Calculations on N_O in amorphous In-Ga oxide (In:Ga = 1:1) (first shell of the O site before the defect is introduced: Ga at 2.02 Å, In at 2.09, 2.17 and 2.33 Å) with DFT (r2SCAN) (remark: a learned potential made the glass; not checked against measurements, and a related check on crystals missed; a single hole may be bound too weakly; one site in one model) yield an effective electron–electron correlation energy U of -0.24 eV. With DFT (r2SCAN), we obtain for interstitial O in a non-crystalline In-Ga-Zn mixed oxide (In:Ga:Zn = 5:1:3 by moles of metal) (at a site where it rests at charge 0 as a peroxide ion, with O bonded to Ga at 1.92 Å, In at 2.46 Å, In at 2.61 Å, and O bonded to Zn at 2.11 Å, In at 2.15 Å) (remark: a learned potential made the glass; not checked against measurements, and a related check on crystals missed; a single hole may be bound too weakly; one site in one model) an effective electron–electron correlation energy U of 0.01 eV. Calculations on N_O in amorphous In-Ga oxide (In:Ga = 3:1) (first shell of the O site before the defect is introduced: Ga at 1.97 Å, In at 2.12, 2.19 and 2.32 Å) with HSE06 (relaxed in HSE06) (remark: a learned potential made the glass; not checked against measurements, and a related check on crystals missed; one site in one model) yield an effective electron–electron correlation energy U of 0.04 eV. With DFT (r2SCAN), we obtain for N on O's site in amorphous InGaZnO4 (at an O site originally bonded to Ga at 1.84 Å, Zn at 1.96 Å, In at 2.19 Å) (remark: a learned potential made the glass; not checked against measurements, and a related check on crystals missed; a single hole may be bound too weakly; one site in one model; includes a lasting rearrangement of the glass) an effective electron–electron correlation energy U of 0.93 eV. Calculations on a substitutional nitrogen impurity (N_O) in amorphous In-Ga-Zn-O of composition In:Ga:Zn = 4:2:3 (O site, d(O–Ga) = 1.89, 1.92 Å and d(O–In) = 2.29, 2.30 Å in the pristine structure) with DD-PBE0 (remark: a learned potential made the glass; not checked against measurements, and a related check on crystals missed; a single hole may be bound too weakly; one site in one model) yield an effective electron–electron correlation energy U of -0.37 eV. Calculations on interstitial O near the a-Al2O3/a-InGaZnO4 interface (0.8 Å into the amorphous InGaZnO4 from interface 1, bonded to 1 O at charge +2, bonded to 1 Al + 1 Ga + 1 Zn at charge -2) with HISS (remark: one site in one model; the same calculation in HSE06 missed its lab check) yield an effective U for charge state +1 of 0.48 eV. Calculations on a Ga vacancy near the interface of Al2O3 on GaN(0001) (0.8 Å deep in GaN from interface 1, the Ga-polar (0001) face of GaN in contact with Al2O3, coordinated by 3 N and 1 O) with HISS (remark: one site in one model; includes a wider rearrangement of the stack; not converged with the cell's size; the same calculation in HSE06 missed its lab check) yield an effective U for charge state -2 of 0.57 eV. Calculations on a Ge dangling bond (backed by two Si and one Ge) near the interface of SiO2 on relaxed Si0.75Ge0.25(001) (0.9 Å into the Si0.75Ge0.25 from interface 1) with DFT (r2SCAN) (remark: one site in one model; a lower electronic state wasn't relaxed; the same calculation in HSE06 failed its lab check on Si and SiC) yield an effective U for charge state 0 of 0.62 eV.